aqueous [Ce(C6H6NO6)(H2O)5] (capped square antiprismatic, doublet, ligand bound by 1 amine N and 3 carboxyl O; ligand, in any protonation state: nitrilotriacetate) was studied in B3LYP-D4/C-PCM with 12 explicit outer waters, where its mean cerium–carboxyl oxygen bond length equals 2.490 angstrom, its mean coordination bond length ⟨Ce–N(amine)⟩ equals 2.787 angstrom, its mean Ce–O(H2O) bond length equals 2.648 angstrom, its nHB donated to outer-shell waters equals 7 and its total number of HBs accepted from the outer solvating waters equals 8.